DFT results

- amorphous HfO2 with 6.7 OH per nm², surface O atom (bonded to 3 Hf, and to B of the adsorbate; 3.6 Å below the adsorbate-free surface's top heavy atom) beside intact adsorbed BH3, coverage 0.84 per nm²: r2SCAN+rVV10 (remark: one small patch, and a learned potential made the glass) shortest bond length O-Hf 2.11 Å, longest bond length O-Hf 2.38 Å, bond length O-B (to the adsorbate) 1.51 Å